{"compound": "Ta(CH3)(NH3)Cl2(ads) → Ta(CH3)(NH2)Cl2(ads) + H(ads) on ε-TaN(10-11) (N termination)", "method": "RPBE//rev-vdW-DF2", "remark": "this method puts whole depositions too far uphill", "ΔEr (each adsorbed species calculated separately) [eV]": -1.04}
{"compound": "InN:C (P6₃mc) with [C] = 8.9×10²⁰ cm⁻³ (2.78% of In sites)", "system": "q = 0 dopants in a periodic supercell, undoped-host r2SCAN lattice parameters, site symmetry Cs, scalar-relativistic", "method": "TASK on r²SCAN geometries", "remark": "not checked against measurements", "doping shift ΔEv of the lowest-energy component of the split VB edge [eV]": -0.120, "spectral weight of the lowest sublevel of the split valence band edge [%]": 26, "energy shift upon doping of the second-lowest component of the split valence band maximum [eV]": 0.022, "spectral weight of the second-lowest VBM-derived level [%]": 42}
{"compound": "reaction CHF2CF2CHF2(g) + e⁻ → CHF2CF2CHF⁺(g) + F(g) + 2e⁻", "system": "parent molecule: 1,1,2,2,3,3-hexafluoropropane", "method": "CCSD(T)//ωB97X-D3(BJ)", "0 K thermochemical threshold energy [eV]": 14.26}
{"compound": "Ga2O3 (amorphous)", "system": "Ga atom (neighbours O at 1.87, 1.88, 1.93, 1.94 and 2.11 Å; nearest metal Ga at 2.85 Å; 3.89 Å from the defect) at an O vacancy holding one H (charge 0; as H on metal; the missing O was bonded to 3 Ga; nearest metals Ga at 1.6 Å, Ga at 1.8 Å, Ga at 2.3 Å, Ga at 3.3 Å and Ga at 3.7 Å)", "method": "LAK on r²SCAN geometries", "remark": "not checked against measurements; a learned potential made the glass; the isotropic part lacks core polarization; this form is never the stable one in HSE06", "isotropic hyperfine parameter for ⁶⁹Ga [MHz]": 50.3, "principal hyperfine parameter Aii(⁶⁹Ga), smallest by absolute value [MHz]": 48.4, "intermediate-magnitude principal value of the ⁶⁹Ga hyperfine tensor [MHz]": 48.7, "⁶⁹Ga hyperfine coupling Azz (largest-magnitude principal value) [MHz]": 53.9}
{"compound": "the aqueous half-reaction [GeF(OH)3(H2O)] + 2 H⁺ + 2 e⁻ ⇌ [GeF(OH)(H2O)] + 2 H2O", "method": "ωB97M-V/SMD//B3LYP-D4 with 12 explicit outer waters", "remark": "the method's mean absolute error on like measurements is 0.19 V", "E° vs SHE [V]": -0.23}
{"compound": "AlN (space group P63mc) doped with 1.3×10²¹ cm⁻³ C (2.78% of the Al sublattice)", "system": "q = 0 dopants in a periodic supercell, undoped-host r2SCAN lattice parameters, site symmetry Cs, scalar-relativistic", "method": "HSE06 on r²SCAN geometries", "remark": "not checked against measurements; the conduction band edge is ill-defined", "doping-induced energy shift of the lowest sublevel of the split minority-spin conduction band minimum [eV]": -0.260, "minority-spin CB edge spectral weight in the lowest split component [%]": 32, "change in energy with doping of the next-to-lowest level split from the bottom of the conduction band, for minority spin [eV]": -0.043, "CBM spectral weight in the second lowest of its split levels (minority spin) [%]": 56}
{"compound": "rs-SrO (16-f.u. supercell, 2 Sr replaced with Be)", "system": "single quasirandom supercell, lattice fixed at its zero-stress parameters, P-1 phase, a ≤ b ≤ c in pseudocubic notation, single-domain state at 0 K", "method": "r²SCAN+rVV10 with PBEsol's Born charges and ε∞", "remark": "not checked against measurements", "effective k value along c over ±1 MV/cm": 14.6, "induced polarisation along the c axis at 1 MV/cm [μC/cm²]": 1.20, "dielectric energy density at an applied field of 1 MV/cm in the c direction [J/cm³]": 0.60}
{"compound": "anatase TiO2 (I41/amd) with Sb on 3.12% of the Ti sites (9.1×10²⁰ cm⁻³)", "system": "periodic array of neutral dopants, at the undoped r2SCAN lattice, no spin-orbit coupling", "method": "LAK on r²SCAN geometries", "remark": "the same calculation in HSE06 missed its lab check", "computed change in the gap between the host-like VBM and CBM on doping [eV]": 0.108}
{"compound": "β-Si3N4(0001) with 6.0 NH2 and 6.0 NH per nm²", "system": "reaction Si-N-H* + AlMe3 → Si-N-AlMe2* + CH4 (next cycle's ligand exchange; following N-H* + SiCl4 → N-SiCl3* + HCl and then N-SiCl3* + NH3 → N-SiCl2(NH2)* + HCl and then N-SiCl2(NH2)* + NH3 → N-SiCl(NH2)2* + HCl and then N-SiCl(NH2)2* + NH3 → N-Si(NH2)3* + HCl; the grafted Si is bonded to one NH of the surface), 1.50 nm² cell", "method": "RPBE//r²SCAN+rVV10", "remark": "not checked against measurements", "reactant adsorption energy (negative if bound) [eV]": -0.56, "reaction energy from separated reactants to separated products [eV]": -1.05, "ΔE_rxn (separated reactants → separated products, best site found) [eV]": -1.53, "energy change on going from infinitely separated reactants to surface-bound products, before any desorb [eV]": -0.98, "energy required to desorb the gaseous product [eV]": -0.07}
{"compound": "initially bare Si-Co-Si-trilayer-terminated CoSi2(111) after adsorption of 12.8 O per nm²", "system": "A = 1.10 nm² per surface cell", "method": "RPBE//r²SCAN+rVV10", "remark": "a rebuilt layer, which a real surface needn't reach", "vacuum level relative to the Fermi level [eV]": 4.84, "Δφ vs. the unmodified surface [eV]": -0.20}
{"compound": "gaseous CrF4", "system": "name: chromium tetrafluoride", "method": "G0W0@ωB97X-D3(BJ)//ωB97X-D3(BJ)", "remark": "not checked against measurements", "IE of occupied level 7, numbered from the top with degenerate levels merged [eV]": 18.0, "IE of occupied level 8, numbered from the top with degenerate levels merged [eV]": 37.2}
{"compound": "short-circuited V(110)/Hf0.5Zr0.5O2(001)/V(110) capacitor with a polar Pca2_1 film", "system": "8 cation planes thick, ordered alloy, bcc V strained to fit the film, abrupt single-domain model, polarization counted from cubic fluorite, polarized from bottom to top, with one O moved from the film's outermost layer into the electrode at the top interface, one per 79 Å², neutral cell, planes counted from the interface that the polarization points away from", "method": "r²SCAN+rVV10", "remark": "not checked against measurements", "out-of-plane polar displacement of cations relative to anions in cation layer 2 [angstrom]": 0.26, "out-of-plane polar displacement of cations relative to anions in cation layer 3 [angstrom]": 0.27, "out-of-plane polar displacement of cations relative to anions in cation layer 4 [angstrom]": 0.27, "out-of-plane polar displacement of cations relative to anions in cation layer 5 [angstrom]": 0.27, "out-of-plane polar displacement of cations relative to anions in cation layer 6 [angstrom]": 0.27, "out-of-plane polar displacement of cations relative to anions in cation layer 7 [angstrom]": 0.26}
{"compound": "HfO2", "space_group": "Pca21", "system": "Zr on Hf's site next to interstitial O, charge -1, spin 1/2, about C1 symmetry, nucleus: O with 3 Hf at 2.03 to 2.18 Å, 2.37 Å from the atom with the most spin", "method": "HSE06", "remark": "this charge is never the stable one; the electron may be partly the host's own", "isotropic ¹⁷O hyperfine constant A_iso [MHz]": -4.03, "anisotropic part b of the ¹⁷O hyperfine interaction (A∥ = a_iso + 2b) [MHz]": -3.15, "¹⁷O nuclear quadrupole coupling e²Qq/h [MHz]": 1.17, "quadrupolar asymmetry parameter ηQ": 0.61, "Voronoi spin population of the atom [electrons]": 0.016, "spin-up minus spin-down s occupation in the atom's PAW sphere [electrons]": 0.001}
{"compound": "bare (0001)-oriented ruthenium surface", "system": "surface Ru atom (bonded to 9 Ru, and to Cl and Al of the adsorbate; level with the adsorbate-free surface's top heavy atom; one of 2 alike) beside intact adsorbed AlMeCl2, adsorbate coverage of 0.99 per nm²", "method": "r²SCAN+rVV10", "remark": "at best metastable, as a reacted form is lower", "shortest Ru–Ru bond length [angstrom]": 2.59, "maximum Ru–Ru bond length [angstrom]": 2.77, "Ru–Cl(ads) bond length [angstrom]": 2.46, "Ru–Al(ads) bond length [angstrom]": 2.89}
{"compound": "fluorinated bixbyite Y2O3(111) surface (3.1 bridging F/nm²)", "system": "O atom (in CHO2; bonded to C, and to Y of the surface) of reacted HCOOH (split into CHO2 (on Y) and H (on O)), adsorbate coverage of 0.52 per nm²", "method": "PBEsol ΔSCF on r²SCAN+rVV10 geometries", "remark": "not checked against measurements; other products may be lower", "O 1s core-level shift (CLS) from the line of O bound to C in gas-phase HCOOH [eV]": -1.87}
{"compound": "amorphous Al2O3 between Mo(110) electrodes", "system": "Al atom (bonded to 4 O at 1.70 to 1.82 Å; 5.2 Å into the amorphous Al2O3 from the electrode's outer plane) in a stack", "method": "LAK ΔSCF on r²SCAN geometries", "remark": "atoms' shifts narrowly missed their lab check; one small model of the interface; the stack has a lower, rebuilt form; the oxide's binding energies are probably too high", "Fermi-level-referenced Al 2p binding energy (calibrated with one measured line) [eV]": 75.01}
{"compound": "a-In-Zn-O (cation ratio In:Zn = 1:2)", "system": "O atom (neighbours Zn at 1.96 Å (which has 4 O), Zn at 2.01 Å (4 O), Zn at 2.02 Å (4 O), In at 2.13 Å (5 O)), pristine, quenched model 6, 1 eV broadening, energies calibrated against the measured ZnO peak", "method": "r²SCAN with a full core hole", "remark": "not checked against measurements; a learned potential made the glass", "cross section at the 1st of 2 maxima in the O K-edge NEXAFS spectrum [Mb]": 1.11, "σ_peak (O K-edge, 2nd of 2 peaks) [Mb]": 0.70}
{"compound": "a Ge dangling bond (backed by three Si) near the interface of SiO2 on relaxed Si0.75Ge0.25(001)", "system": "0.5 Å into the Si0.75Ge0.25 from interface 2, total charge 0, reaction: Ge• + H2O → Ge-OH + H", "method": "HSE06 + transition-state theory with a kT/h prefactor", "remark": "one path at one site in one model; the released atom ends up bonded, not free; an end point may not be fully relaxed; not checked against measurements", "log10 of the reverse-reaction rate per second with zero-point vibrational energy correction, 125 °C": 5.2, "log10 of the reverse-reaction rate per second with zero-point vibrational energy correction, 400 °C": 8.6}
{"compound": "the product complex of the gas-phase ligand exchange InCl3 + Ga(CH3)3 → In(CH3)Cl2 + Ga(CH3)2Cl", "system": "singlet", "method": "PBE0-D3(BJ)//ωB97X-D3(BJ)", "remark": "not checked against measurements", "H(298 K) − ΣH(free reactants, 298 K) [kJ/mol]": -166.9}
{"compound": "Sr_i in amorphous Si2N2O", "system": "net charge +1, Fermi energy at midgap, cell average over ground-state sites", "method": "DD-PBE0 on r²SCAN geometries", "remark": "not checked against measurements; a learned potential made the glass; charge or spin leaves the guest in some cells; the guest binds to a flaw of the glass in some cells", "incorporation energy relative to an isolated Sr atom [eV]": -3.25}
{"compound": "a free-standing (111) film of 5 cation layers cut from cubic (Fm-3m) ZrO2", "system": "at +3% biaxial strain, bare, held to its symmetry", "method": "one-shot HSE06 on r²SCAN+rVV10 orbitals and geometries", "remark": "not checked against measurements; keeps its phase only while its symmetry is held; the k-mesh can miss a band edge", "mean IE of the two faces [eV]": 7.60, "mean electron affinity of the two faces [eV]": 2.45, "computed band gap Eg (counting any surface states) [eV]": 5.14}
{"compound": "TaB2", "space_group": "P6/mmm", "system": "Mn hopping between interstitial positions", "method": "RPBE on r²SCAN geometries", "remark": "not checked against measurements", "Em in the (001) plane [eV]": 2.70, "3D migration barrier [eV]": 3.20, "solution energy at the highest saddle point, relative to bulk Mn [eV]": 7.62, "E_int − E_min, with E_int for the true interstitial and E_min for the lowest-energy form, on a host site [eV]": 2.36, "migration barrier for purely interstitial diffusion, without occupying a host lattice site [eV]": 0.34}
{"compound": "W", "space_group": "Im-3m", "system": "Y impurity", "method": "PBEsol on r²SCAN geometries", "remark": "the same calculation in r2SCAN missed its lab check on differences between solutes", "Q_vac (equilibrium, from the most stable site) [eV]": 4.86}
{"compound": "(111) surface of germanium with one H atop every top-layer Ge atom", "system": "etch step (*Ge)GeBr3 + Br(g) → *Ge• + GeBr4(g) (Br• breaking the last Ge-Ge back bond; once the site has reacted with 2 HBr), A = 1.25 nm² per surface cell", "method": "r²SCAN+rVV10", "remark": "not checked against measurements; its electronic state is in doubt; without the halogen atom's spin-orbit coupling", "E(adsorbed products) − E(separated reactants) [eV]": -1.91}
{"compound": "Rh", "space_group": "Fm-3m", "system": "(3 3 -1) face, vicinal to (110), no surface reconstruction", "method": "PBEsol", "remark": "not checked against measurements", "work function φ [eV]": 4.85}
{"compound": "polar orthorhombic (Pca21) Hf0.5Zr0.5O2 with Ba on 6.25% of the cation sites and compensating vacancies on 3.12% of the O sites", "system": "(111) film at 0% biaxial strain, one quasi-random Hf15Zr15Ba2O62 cell, single domain, axis 1 the long one and 3 along the polarization as counted from fluorite", "method": "r²SCAN+rVV10", "remark": "not checked against measurements", "piezoelectric strain coefficient d33,f of a clamped thin film, normal to the film plane [pm/V]": -4.41}
{"compound": "a-In-Zn-O (cation ratio In:Zn = 1:1)", "system": "O atom (neighbours In at 2.11 Å (which has 5 O), In at 2.12 Å (6 O), In at 2.15 Å (4 O); 2.46 Å from the defect) at interstitial H (charge -1; as H on metal; nearest metals In at 1.9 Å, In at 2.0 Å, In at 2.6 Å, In at 3.2 Å and In at 3.5 Å)", "method": "HSE06 on r²SCAN geometries", "remark": "such values missed their lab check; a learned potential made the glass; usually not the lowest form at this charge", "electric quadrupole coupling constant C_Q of the O-17 nucleus [MHz]": 3.93, "ηQ": 0.39}
{"compound": "diamond cubic Si", "system": "Cr_{i}–Zn_{Si} pair, charge -1, spin 5/2, about C3v symmetry, nucleus: Cr with 1 Zn at 2.48 Å and 9 Si at 2.51 to 2.78 Å, part of the defect and with the most spin", "method": "HSE06", "remark": "not checked against measurements", "⁵³Cr quadrupolar coupling constant CQ [MHz]": 5.46, "quadrupolar asymmetry parameter ηQ": 0.00}
{"compound": "gas-phase dissociative ionization e⁻ + TaO(OH)(OtBu)2 → TaO(OH)(OtBu) + OtBu⁺ (rearranged) + 2 e⁻", "method": "PBE0-D3(BJ)//ωB97X-D3(BJ)", "remark": "not checked against measurements", "0 K thermochemical threshold energy [eV]": 10.94}
{"compound": "dissociation of adsorbed AlHF into AlH* and F* on Al-terminated NiAl(100)", "method": "r²SCAN+rVV10//rev-vdW-DF2", "remark": "this method puts whole depositions too far uphill", "ΔEr (each adsorbed species calculated separately) [eV]": -0.27}
{"compound": "zinc-blende ZnS(110) with 1 ML of H2S (one per surface Zn), one-third dissociated into SH and H", "system": "band of the symmetric C-H stretch of CH3 bonded to Si (3 modes per cell) at the reacting site after the step S-H* + SiMe3(NMe2) → S-SiMe3* + HNMe2, A_cell = 1.2 nm²", "method": "r²SCAN+rVV10", "remark": "the product may have lower forms", "⟨d⟩ of the stretching bonds [angstrom]": 1.094, "Cartesian IFC between the bonded atoms in the bond direction [eV/Å²]": 30.1}
{"compound": "MgZnO2 (Pmc21) with Ge on 12.5% of the Mg sites (2.6×10²¹ cm⁻³)", "system": "ordered alloy, periodic array of neutral dopants, at the undoped r2SCAN lattice, no spin-orbit coupling", "method": "HSE06 on r²SCAN geometries", "remark": "not checked against measurements; the host is distorted throughout the cell; the valence band edge is ill-defined", "computed lowest in-gap impurity band centre, E − E_VBM [eV]": 0.17, "computed lowest in-gap impurity band, lower edge relative to the valence band maximum [eV]": 0.04, "computed top of the lowest impurity-derived gap band above Ev [eV]": 0.25, "lowest gap impurity band occupation [%]": 100, "percentage of the lowest impurity band in the gap residing on Ge [%]": 0.0, "share on Ge's neighbours of the lowest impurity band in the gap [%]": 25}